The recoil ejection of O from the surface of fluorinated bixbyite-phase In2O3 (111) surface with 3.4 bridging F per nm² (kick 50° from the outward normal at a random open azimuth to the O atom with 3 O-In bonds to the surface, 0.63 Å below the highest atom, 1.78 nm² cell at 0 K) was studied in HSE06 on r2SCAN geometries (remark: not checked against measurements), where its ΔE for removal of neutral O to infinity (all atoms frozen) equals 6.05 eV.
ZnO (wurtzite), Na content 16.7% and B content 16.7% of cation sites (cell and ions relaxed to zero stress, single Zn32Na8B8O48 SQS cell) was studied in hybrid DFT (HSE06) (remark: not checked against measurements), where its clamped static relative permittivity perpendicular to the c axis equals 9.84 and its static dielectric tensor component ε33 at fixed strain equals 9.71.
thermal ALD of NiAl on Al/Ni-terminated NiAl(110) from Ni(CO)4, then Al(CH3)3 (doses: 10 Pa for 2 s then 100 Pa for 10 s, with 5 s purges) was studied in a mean-field microkinetic model on RPBE//rev-vdW-DF2 (worse than guessing on published processes) (remark: this model missed its lab check; growth from the precursor alone may be false; the model has no sink for the precursor's carbon, so any that stays limits growth; saturation is unsure, as dense layers rebuild the surface; unlimited, CVD-like growth from an endless supply of gas, off the film's composition, with solid C favoured; not yet steady), where its net Al GPC at 400 °C equals 1.6 atoms/nm² and its net Ni GPC at 400 °C equals 6.2 atoms/nm².
Within TASK on r2SCAN geometries, GaAlAs2 (space group P-4m2) in which Cd replaces 3.12% of the Al atoms (3.4×10²⁰ cm⁻³) (ordered alloy supercell, periodic charge-neutral doping, pristine r2SCAN lattice constants, SOC not included) (remark: not checked against measurements) is found to have a carrier group velocity at the Fermi surface divided by that of the pristine host band, corrected for the array's zone folding of 0.87, a spectral weight of the unfolded band at the Fermi surface of 73 %, a Cd band character at EF of 4.7 % and a fraction of the band on the replaced host atom prior to doping, at the Fermi surface of 0.2 %.
Within DD-PBE0 on HSE06 geometries, a cobalt atom occupying a titanium lattice site (Co_{Ti}) in anatase (titanium dioxide) (charge +2, spin 3/2, about C1 symmetry, nucleus: Ti with 6 O at 1.86 to 2.32 Å, 3.13 Å from the atom with the most spin) (remark: a lower, rearranged state exists) is found to have a spin density integrated over the atom's Voronoi cell of -0.015 electrons.
An In atom (bonded to 5 O and 1 H; to 6 O without the defect; 1.80 Å from the defect) at an O vacancy holding two H (charge 0; as two H on metals; the missing O was bonded to 2 In, 1 Ga and 1 Zn; nearest metals Zn at 2.1 Å, In at 2.2 Å, Ga at 2.3 Å, In at 2.4 Å and In at 3.3 Å) in amorphous oxide with a metal composition of In:Ga:Zn = 1:2:1 was studied in DFT (r2SCAN) (remark: such values missed their lab check, which had only other elements; a learned potential made the glass), where its C_Q (e²qQ/h) of ¹¹⁵In equals 62 MHz and its quadrupolar asymmetry equals 0.55.
V- and N-doped o-ZrO2 (Pca2₁), V on 6.25% of cation sites and N on 3.12% of anion sites (0 GPa, one Zr30V2O62N2 quasirandom supercell, spatially uniform +P to −P switching, tetragonal pathway) was studied in DFT (LDA) (remark: the same calculation in r2SCAN+rVV10 missed its lab check; real films switch at far lower fields), where its intrinsic Ec from the steepest slope of the path (forward) equals 12.5 MV/cm and its intrinsic coercive field from the maximum slope of the switching path, backward equals 12.8 MV/cm.
An O atom (bonded to 2 In and 2 Ga; 3.35 Å from the defect) at interstitial H (charge -1; as a hydroxyl; nearest metals Ga at 2.6 Å, Ga at 2.6 Å, Ga at 2.8 Å, Ga at 2.8 Å and In at 3.0 Å) in amorphous indium gallium oxide with an atomic In:Ga ratio of 1:5 was studied in LAK on r2SCAN geometries (remark: such values missed their lab check; a learned potential made the glass; the structure isn't a minimum in HSE06; metals trap two of the electrons, and in HSE06 such forms are almost never as stable as charge +1; includes a lasting rearrangement of the glass), where its ¹⁷O quadrupolar coupling constant C_Q equals 2.21 MHz.